DFT results

We ran BEEF-vdW on rev-vdW-DF2 geometries on an ordered monolayer of the phosphonic acid C18H39O3P (R-PO(OH)2 → RPO3H* + ½ H2, R = octadecyl) on (100) face of bare copper (remark: not checked against measurements; a small difference, which magnifies errors; at one density or more, a proton has passed between the heads, so the equation gives their average form) and found that its incremental reaction energy per added molecule (4.51 → 5.26 nm⁻², negative if exothermic) is -1.2 eV.
When an inhibitor layer of 1-octanethiol (bound by OctSH → C8H17S* + ½ H2) on bare W(110) (1.48 nm² cell) is calculated with rev-vdW-DF2//r2SCAN+rVV10 (remark: r2SCAN+rVV10 missed its lab check on layers' densities and losses), the reaction energy per added molecule from 0 to 0.7 per nm² is -2.97 eV, the reaction energy per added molecule from 0.7 to 1.3 per nm² is -3.06 eV, the reaction energy per added molecule from 1.3 to 2 per nm² is -2.83 eV, the reaction energy per added molecule from 2 to 2.7 per nm² is -2.51 eV, the reaction energy per added molecule from 2.7 to 3.4 per nm² is -2.65 eV and the reaction energy per added molecule from 3.4 to 4 per nm² is -3.31 eV.
When an ordered monolayer of the amine C12H27N (R-NH2 → RNH2*, R = dodecyl) on bare monoclinic HfO2(-111) is calculated with r2SCAN+rVV10 on rev-vdW-DF2 geometries (remark: not checked against measurements; a small difference, which magnifies errors), the incremental reaction energy per added molecule (2.29 → 4.58 nm⁻², negative if exothermic) is -1.7 eV.
We ran r2SCAN+rVV10 on an inhibitor layer of aniline (bound by aniline → C6H6N* + H*, opening a bond of the surface) on a-SiO₂ in the dried state (surface concentration of free OH: 1.4/nm²) with Si sites that are strained and exposed (1.45 nm² cell) (remark: this method missed its lab check on layers' densities and losses; one more molecule would fit; one patch of a glass that a learned potential made; sensitive to the site; the slab has a lower form) and found that its reaction energy per added molecule from 0.7 to 1.4 per nm² is -1.76 eV and its reaction energy per added molecule from 1.4 to 2.1 per nm² is -1.06 eV.
When an ordered monolayer of the thiol C12H26S (R-SH → RS* + H*, R = dodecyl, H* on a surface anion) on pristine α-Al₂O₃(0001) is calculated with rev-vdW-DF2 (remark: not checked against measurements; a small difference, which magnifies errors), the incremental reaction energy per added molecule (2.56 → 3.41 nm⁻², negative if exothermic) is -2.3 eV and the incremental reaction energy per added molecule (3.41 → 5.11 nm⁻², negative if exothermic) is -2.3 eV.
We ran BEEF-vdW on rev-vdW-DF2 geometries on an ordered monolayer of the carboxylic acid C9H18O2 (R-COOH → RCOO* + H*, R = octyl, H* on a surface anion) on bare anatase TiO2(101) (remark: not checked against measurements; a small difference, which magnifies errors; at one density or more, protons moved, so the layer isn't quite the equation's product) and found that its incremental reaction energy per added molecule (2.58 → 3.45 nm⁻², negative if exothermic) is -1.6 eV and its incremental reaction energy per added molecule (3.45 → 5.17 nm⁻², negative if exothermic) is -1.2 eV.
We ran r2SCAN+rVV10 on an inhibitor layer of HCOOH (bound by HCOOH → CHO2* + ½ H2) on bare ruthenium(0001) (1.57 nm² cell) (remark: this method missed its lab check on layers' densities and losses) and found that its reaction energy per added molecule from 5.1 to 6.3 per nm² is -1.67 eV, its reaction energy per added molecule from 6.3 to 7 per nm² is -1.69 eV, its reaction energy per added molecule from 7 to 7.6 per nm² is -1.35 eV and its reaction energy per added molecule from 7.6 to 8.3 per nm² is -0.14 eV.
When an inhibitor layer of butyltrihydroxysilane (bound by Si(nBu)(OH)3 → SiC4H11O3* + ½ H2) on bare molybdenum(110) (1.54 nm² cell) is calculated with optB88-vdW//r2SCAN+rVV10 (remark: r2SCAN+rVV10 missed its lab check on layers' densities and losses), the reaction energy per added molecule from 0 to 0.7 per nm² is -2.58 eV, the reaction energy per added molecule from 0.7 to 1.3 per nm² is -2.77 eV, the reaction energy per added molecule from 1.3 to 2 per nm² is -2.89 eV, the reaction energy per added molecule from 2 to 2.6 per nm² is -2.90 eV, the reaction energy per added molecule from 2.6 to 3.3 per nm² is -2.99 eV and the reaction energy per added molecule from 3.3 to 3.9 per nm² is -2.80 eV.